| Compound | Space group | Case | experiment | Method | Remark | Result |
|---|---|---|---|---|---|---|
| monoclinic Cu2HfS3 | C2/m | - | - | PBEsol | - | mean electron effective mass 0.79 electron masses |
| tetragonal ScHfCu | I4mm | - | - | PET-MAD-S 1.6 (machine-learned potential) | - | bulk modulus 84 GPa |
| orthorhombic Zr2N2O | Immm | vanadium dopant on a Zr site, ε_biaxial = +3%, strain plane (100) in the ordered-cell basis, V doping level 25% | - | r2SCAN | - | net spin moment of the cell 1 μB; largest spin moment on one atom 0.762 μB |
| tetragonal Ta2Co2Al | P4/mbm | Ge_Al center, 1 of 6 replaced | - | TASK | - | density of states within about 0.4 eV of the Fermi level 0.520 states/eV per atom |
| rhombohedral Mg2CrMn3S8 | R-3m | As_S center (next to 1 Mg and 3 Mn), 1 of 16 replaced | - | r2SCAN | - | density of states within about 0.4 eV of the Fermi level 0.288 states/eV per atom; spin polarisation near the Fermi level 99.85 %; net spin moment of the cell 29 μB; largest spin moment on one atom 4.005 μB |
| (0001) α-quartz SiO2 surface | P3_221 | 5.5 Å thick film | SiO2 (quartz, P3121): mean surface energy 0.78 J/m² (powder) | non-SCC DFTB (tight binding) | - | surface energy 1.60 J/m² |
| Hf4Zr3Ti3CuRh | R3m | - | - | PET-OMAD-S (machine-learned potential) | - | volume 19.0 Å³ per atom |
| Cs2RbTiF6 | I4/m | - | - | PBEsol | - | density of states within about 0.4 eV of the Fermi level 0.411 states/eV per atom; spin polarisation near the Fermi level 96.71 %; largest spin moment on one atom 0.755 μB |
| (101) tetragonal Zr2Ta2Rh surface | I4/mmm | 13.0 Å thick film | - | r2SCAN-L | doubtful: it includes the strain energy of another functional's geometry | surface energy 2.23 J/m² |
| rhombohedral Ba4LaRu3O12 | R-3m | Fe_Ru center (site 1 of 2), 1 of 6 replaced | - | r2SCAN | not the ground state; doubtful: the run may have ended in a false, metastable or unconverged electronic or spin state | lattice constant a 5.902 Å; lattice constant c 30.13 Å; mean distance from the doped site to its 6 nearest neighbours 1.912 Å; change in volume per atom -0.281 % |
| monoclinic Pd5PtB4 | C2 | - | - | MS-B86bl | - | volume 12.0 Å³ per atom |
| (110) tetragonal Pt5PdZn4 surface | P4/mmm | 7.9 Å thick film | - | PBEsol | - | surface energy 1.90 J/m² |
| trigonal ScRu3Sn2 | P-3m1 | - | - | MACE-MPA-0 (machine-learned potential) | - | shear modulus (Hill average) 87.31 GPa; Young's modulus (Hill average) 225.8 GPa; elastic constant C11 299.0 GPa; elastic constant C12 123.5 GPa; elastic constant C13 124.5 GPa; elastic constant C33 295.3 GPa |
| Tm | Fm-3m | - | Tm (P63/mmc): density 9.332 g/cm³ (293 K) | PBEsol | - | lattice constant a 5.013 Å; density 8.905 g/cm³; mean distance to the nearest neighbour 3.545 Å; shortest distance between two atoms 3.545 Å |
| tetragonal AgZn2AlO4 | I-42m | Pb_Al center, 1 of 4 replaced | - | DD-r2SCANH | - | computed gap between filled and empty levels 0.923 eV; net spin moment of the cell 1 μB; largest spin moment on one atom 0.160 μB |
| monoclinic LaSeS | Cm | - | - | r2SCAN | - | volume 28.2 Å³ per atom |